DFT results

Within r2SCAN meta-GGA, potarite (PdHg) in P4/mmm is found to have a density of 14.54 g/cm³, an energy above competing phases of 8 meV/atom, a cohesive energy of 2.50 eV/atom and a states at Fermi level of 0.29 per eV per atom. As measured, it has a density of 15.09 g/cm³ (potarite, calculated from cell, X-ray).
Within r2SCAN meta-GGA, trigonal CaMg2Bi2 in P-3m1 is found to have a density of 5.59 g/cm³ and a cohesive energy of 2.72 eV/atom. When it is measured, the density is 5.8 g/cm³ (Al2CaSi2 type, direct density measurement).